First-principles data

Task: estimate the rev-vdW-DF2//r²SCAN+rVV10 result for an inhibitor layer of dichlorodimethylsilane (bound by SiMe2Cl2 → SiC2H5Cl2* + ½ H2) on Ru(0001) (clean surface) (supercell area of 1.57 nm²) (remark: r2SCAN+rVV10 missed its lab check on layers' densities and losses; a molecule has in effect broken).
Answer: reaction energy per added molecule (from 0.6 to 1.3 per nm²) -1.32 eV and reaction energy per added molecule (from 1.3 to 1.9 per nm²) -0.48 eV

Q: What does rev-vdW-DF2 give for H2 adsorbed on the Ir(211) surface (remark: this method missed its lab check; some starts fell apart, so it may be short-lived)?
A: The adsorption energy (negative if bound) is -0.06 eV.